## the reaction Si2* → 2 Si* on Ru(0001)
r2SCAN+rVV10//rev-vdW-DF2 results
remark: not checked against measurements; an adsorbate's atoms are at most weakly bonded to each other
reaction energy for separately adsorbed reactants and products: -0.22 eV